First-principles data

When Ba2SrAu3O6 in No. 12 is calculated with r²SCAN+D3(BJ)-ATM, the formation energy is -1.5 eV/atom. We ran r2SCAN on Mg4Au2In in No. 166 and found that its formation energy is -0.4 eV/atom. When SrGaN in No. 129 is calculated with vdW-DF3-opt2, the formation energy is -0.8 eV/atom. We ran HSE06 on Sr2Zn2In2GaPb3 in C2 and found that its formation energy is -0.3 eV/atom. When Mg5InSi in No. 123 is calculated with r2SCAN, the formation energy is -0.1 eV/atom. When LaYGaSi in F-43m is calculated with r²SCAN+D3(BJ), the formation energy is -0.6 eV/atom. We ran r²SCAN+D3(BJ) on Au2MgSiO4 in No. 12 and found that its formation energy is -1.8 eV/atom. When W2RuPt3Ni2 in No. 69 is calculated with PET-OMat-S (machine-learned potential), the formation energy is -0.1 eV/atom. When NbMoSe3Te in No. 156 is calculated with rSCAN (remark: doubtful: it includes the strain energy of another functional's geometry), the formation energy is -0.7 eV/atom. When NbMoSi4 in No. 12 is calculated with r²SCAN+D3(BJ)-ATM, the formation energy is -0.5 eV/atom. We ran PET-OMAD-S (machine-learned potential) on In2ZrN2 in No. 166 (remark: doubtful: it includes the strain energy of another functional's geometry) and found that its formation energy is -0.6 eV/atom. When TaIr2Cu in No. 123 is calculated with SCAN, the formation energy is -0.5 eV/atom.